Simulation summary

A freestanding sheet of monoclinic Bi2SSeI2 (No. 6) (3 ML) was studied in HSEsol (remark: doubtful), where its ionization potential equals 6.3 eV.